Computed values

Task: estimate the PBEsol result for a substitutional In impurity at the Al site in monoclinic ordered Ga$_{0.75}$Al$_{0.25}$Sb [Pm] (1 out of 4).
Answer: substitutional energy 0.17 eV